DFT results

Within r2SCAN, zircon-type thulium phosphate is found to have a highest polar LO phonon frequency of 1194 cm^-1.

Within r2SCAN+U and HSE06, KMnCl$_3$ (potassium manganese chloride) (Pnma) is found to have a highest polar LO phonon frequency of 284 cm^-1.

GaCa$_2$GeN (P2$_1$/m) was studied in r2SCAN, where its highest polar LO phonon frequency equals 697 cm^-1.

BiInO$_3$ (bismuth indate) (Pnma) was studied in r2SCAN, where its highest polar LO phonon frequency equals 594 cm^-1.

Mo$_2$Cu$_3$O$_{10}$ (P2$_1$/c) was studied in r2SCAN and HSE06, where its highest polar LO phonon frequency equals 979 cm^-1.

Within r2SCAN and r2SCAN+rVV10, Ba3Si2P4 (C2/c) is found to have a highest polar LO phonon frequency of 475 cm^-1.

Within r2SCAN, BaY$_2$F$_8$ (BYF) (C2/m) is found to have a highest polar LO phonon frequency of 504 cm^-1.

Within r2SCAN and r2SCAN+rVV10, TiGeTe$_4$ (Cmc2$_1$) is found to have a highest polar LO phonon frequency of 272 cm^-1.